{"compound": "BiSb3Te6", "system": "I_Te (site 2 of 6) in a sheet, 1-in-12 replacement", "method": "DFT-PBE", "substitutional energy [eV]": 0.17}
{"compound": "Ti3TaSi8", "space_group": "No. 21", "system": "Mn_Ti (site 2 of 2), 1-in-6 replacement", "method": "DFT-PBE", "substitutional energy [eV]": 1.33}